We ran LAK on r2SCAN geometries on an In atom (with a share of the trapped electrons; neighbours O at 2.13, 2.15, 2.17 and 2.22 Å; nearest metal Ga at 2.74 Å; 5.53 Å from the defect) at interstitial H (charge -1; as a hydroxyl; nearest metals Ga at 2.5 Å, Ga at 2.7 Å, In at 2.7 Å, Zn at 2.7 Å and Ga at 2.8 Å) in amorphous-phase InGaZnO4 (remark: such values missed their lab check, which had only other elements; a learned potential made the glass; it may ionize in a larger cell; metals trap two of the electrons, and in HSE06 such forms are almost never as stable as charge +1; includes a lasting rearrangement of the glass) and found that its quadrupole coupling C_Q of ¹¹⁵In is 296 MHz and its field-gradient asymmetry η is 0.26.